First-principles data

Hg_Al in Ga₂AlAsSe₃ (Cm) (1 in 6) was studied in hybrid DFT (HSE06) (remark: doubtful: it includes the strain energy of another functional's geometry), where its substitution energy equals 2.35 eV. C_N (next to 2 Ta, 3 Ti and 1 Zr) in ZrTi₂TaN₄ (P2/m) (1 in 16) was studied in BEEF-vdW (remark: doubtful: it includes the strain energy of another functional's geometry), where its substitution energy equals 0.77 eV. Within MS-PBEl, Pd_Co in B2 CoGa (1 in 16) (remark: doubtful: it includes the strain energy of another functional's geometry) is found to have a substitution energy of -0.68 eV. Se_S (site 1 of 3) in Ga₄TeS₃ (Cm) (1 in 12) was studied in DFT (LDA) (remark: doubtful: it includes the strain energy of another functional's geometry), where its substitution energy equals 0.31 eV. Within DFT (PBEsol), F substituting for N in Ta2CN (P-3m1) (1 in 8) is found to have a substitution energy of 0.89 eV. Si_Bi (site 2 of 2) in LaScBi₂O₆ (R3) (1 in 6) was studied in r2SCAN+D3(BJ)-ATM (remark: doubtful: the cells may differ in a second way, such as a distortion that only some of them made, so their differences needn't come from the stated change), where its substitution energy equals -3.78 eV. Zn_Ge (site 2 of 3) in Y₂AgNi₃Ge₄ (C222) (1 in 12) was studied in DFT (LDA) (remark: doubtful: it includes the strain energy of another functional's geometry), where its substitution energy equals 0.53 eV. As_Te (site 1 of 2) in Pb₈Se₅Te₃ (C2/m) (1 in 9) was studied in PET-MAD-S 1.6 (machine-learned potential), where its substitution energy equals 0.76 eV. Co_Cu in Cu₂NiAsS₄ (I-42m) (1 in 8) was studied in r2SCAN+rVV10, where its substitution energy equals 0.27 eV. Within BEEF-vdW, Al_Fe in FeCo₂NiB₄ (Pm) (1 in 4) (remark: doubtful: it includes the strain energy of another functional's geometry) is found to have a substitution energy of 1.10 eV. Zr substituting for V in VCo3 (Pm-3m) (1 in 8) was studied in DFT (PBEsol), where its substitution energy equals 0.41 eV. Within DFT (PBEsol), Pd_Si in Ta₂Si (I4/mcm) (1 in 8) is found to have a substitution energy of 1.29 eV.